Simulation summary

Within HSE, Ru2Mn2ScLuSi4 [C222] is found to have a net spin moment of 0.58 μ_B/atom.